Simulation summary

| Compound | Space group | System | Method | Remark | Result |
|---|---|---|---|---|---|
| wurtzite GaN | P63mc | Be on Ga's site next to In on Ga's site, charge 0, spin 1/2, about C1 symmetry, nucleus: Be with 3 N at 1.68 to 1.72 Å, part of the defect, 2.67 Å from the atom with the most spin | HSE06 hybrid DFT | - | net p spin on the atom (in its PAW sphere) -0.002 electrons |
| clean wurtzite ZnO(101̄0) slab | - | ordered monolayer of the thiol C11H25NS (R-SH → RS* + H*, R = 11-aminoundecyl, H* on a surface anion), 2.98 molecules per nm², 1 per cell | rev-vdW-DF2 | this kind of calculation missed its lab check | monolayer thickness (from the uncoated surface's top atom to the molecules', not counting H) 9.6 Å |
| a single Ti adatom on Cu(100) under 1.5% of biaxial tension | - | - | DFT (PBEsol) | the same calculation in r2SCAN+rVV10 missed its lab check on metal adatoms | adsorption energy from the free atom (negative if bound) -4.177 eV |
| hydroxylated α-cristobalite SiO₂(101) (single silanols, 4.9 OH/nm²) | - | reaction O-SiHCl2* + H2 → O-SiH2Cl* + HCl (co-reactant's ligand exchange; following O-H* + SiHCl3 → O-SiHCl2* + HCl; the grafted Si is bonded to one O of the surface), 1.63 nm² cell | rev-vdW-DF2//r2SCAN+rVV10 | r2SCAN+rVV10 missed its lab check on barriers | activation barrier (from the adsorbed state) 2.00 eV; transition-state energy (relative to the separated reactants) 1.95 eV; reverse barrier (from the adsorbed products) 1.10 eV |
| cubic Y2O3 | Ia-3 | interstitial O next to interstitial O, charge 0, C1 symmetry, local vibrational mode: the 2nd highest of 2, mainly a stretch of O-O | RPBE at r2SCAN's lattice | its lab check passed, but had no case like this | harmonic wavenumber 876 cm-1 |
| amorphous indium-zinc oxide (1:1 In:Zn) | - | O atom (bonded to 2 In and 2 Zn; 2.83 Å from the defect) at interstitial H (charge +1; as a hydroxyl; nearest metals In at 2.6 Å, In at 2.7 Å, In at 2.8 Å, Zn at 3.0 Å and In at 3.1 Å) | r2SCAN meta-GGA | such values missed their lab check; a learned potential made the glass | quadrupole coupling C_Q of ¹⁷O -2.07 MHz; field-gradient asymmetry η 0.59 |
| Si(100)-(2×1), with one H on each dimer atom | - | adsorbed product of the step Si-H* + ZrCp(NMe2)3 → Si-Zr(C5H5)(NMe2)2* + HNMe2, coverage 0.85 per nm² | r2SCAN on r2SCAN+rVV10 geometries | the product may have lower forms | shift of the vacuum level by the adsorbate (relative to the adsorbate-free surface) -0.90 eV |
| loss of one H atom from adsorbed RuH(PF₃) to the Al/Ru-terminated RuAl(110) surface, leaving Ru(PF₃)* and H* | - | - | harmonic transition-state theory on rev-vdW-DF2 | this method missed its lab check on barriers; the barrier may be far too high, as the path may not begin at the reactant's lowest pose | log10 of the backward rate constant in s⁻¹ (300 °C, per site at unit coverages) 11.3 |